Calculated properties

monoclinic ZrO2, cobalt-on-zirconium substitution (Co_{Zr}), spin state with total moment 5 μB for defect charge +2 and 4 μB for defect charge +1 / r2SCAN meta-GGA (remark: the same atoms are lower as another defect; the spin is unsure; one charge would lose its carrier to a band; such energies were too low in their lab check) / classical (Franck-Condon) emission energy for radiative electron capture at charge +2 3.48 eV
low quartz (SiO2), zinc-on-silicon substitution (Zn_{Si}), spin state with total moment 1 μB for defect charge -1 and 0 μB for defect charge -2 / DD-r2SCAN (remark: such values missed their lab check) / classical (Franck-Condon) emission energy for radiative electron capture at charge -1 3.80 eV / E_opt (vertical), electron photoionization to the conduction band from charge -2 7.02 eV / vertical emission energy for radiative capture of a hole by the defect in charge state -2 3.56 eV / Franck-Condon photoionization energy for hole release from charge -1 6.78 eV
monoclinic HfO2 (P2_1/c), silver-on-hafnium substitution (Ag_{Hf}), spin state with total moment 0 μB for defect charge +1 and 1 μB for defect charge 0 / DD-r2SCAN (remark: one charge is never the lowest (negative U); such values missed their lab check) / classical (Franck-Condon) emission energy for radiative electron capture at charge +1 3.21 eV
4H-SiC, fluorine-vacancy pair (F_{C}–V_{Si}), on the hexagonal site of C and the quasi-cubic site of Si, magnetic moment 0 μB at charge -1 and 1 μB at charge -2, metastable configuration at charge -2 / DD-r2SCAN (remark: a lower electronic state was found; such values missed their lab check) / classical (Franck-Condon) emission energy for radiative electron capture at charge -1 0.15 eV / E_opt (vertical), electron photoionization to the conduction band from charge -2 1.43 eV / vertical emission energy for radiative capture of a hole by the defect in charge state -2 2.07 eV / Franck-Condon photoionization energy for hole release from charge -1 3.35 eV
sapphire (Al2O3), gold in an interstitial position (Au_{i}), spin state with total moment 1 μB for defect charge 0 and 0 μB for defect charge -1 / r2SCAN meta-GGA (remark: one charge is never the lowest (negative U); such energies were too low in their lab check) / classical (Franck-Condon) emission energy for radiative electron capture at charge 0 1.18 eV / E_opt (vertical), electron photoionization to the conduction band from charge -1 4.15 eV / vertical emission energy for radiative capture of a hole by the defect in charge state -1 3.00 eV / Franck-Condon photoionization energy for hole release from charge 0 5.97 eV
hexagonal GaN, iridium in an interstitial position (Ir_{i}), net magnetization 0 μB (q = +3), 1 μB (q = +2), metastable geometry for q = +2 / HISS (remark: one charge is never the lowest (negative U); such values missed their lab check) / classical (Franck-Condon) emission energy for radiative electron capture at charge +3 0.93 eV / E_opt (vertical), electron photoionization to the conduction band from charge +2 3.24 eV / vertical emission energy for radiative capture of a hole by the defect in charge state +2 0.82 eV / Franck-Condon photoionization energy for hole release from charge +3 3.13 eV
beta-Si3N4 (P6_3/m), sulfur-on-nitrogen substitution (S_{N}), 3-fold Si-coordinated N site, mean distance 1.74 Å, total magnetic moment 1 μB for q = -2 and 0 μB for q = -3, metastable configuration for q = -2 / r2SCAN meta-GGA (remark: it has rearranged away from the named sites; one charge is never the lowest (negative U); a lower electronic state was found; such energies were too low in their lab check) / classical (Franck-Condon) emission energy for radiative electron capture at charge -2 0.10 eV / E_opt (vertical), electron photoionization to the conduction band from charge -3 2.54 eV / vertical emission energy for radiative capture of a hole by the defect in charge state -3 2.45 eV / Franck-Condon photoionization energy for hole release from charge -2 4.89 eV
diamond (C), germanium–vacancy pair (Ge_{C}–V_{C}), spin state with total moment 1 μB for defect charge +1 and 2 μB for defect charge 0 / DD-r2SCAN (remark: such values missed their lab check) / classical (Franck-Condon) emission energy for radiative electron capture at charge +1 5.08 eV / E_opt (vertical), electron photoionization to the conduction band from charge 0 5.21 eV / vertical emission energy for radiative capture of a hole by the defect in charge state 0 0.37 eV / Franck-Condon photoionization energy for hole release from charge +1 0.50 eV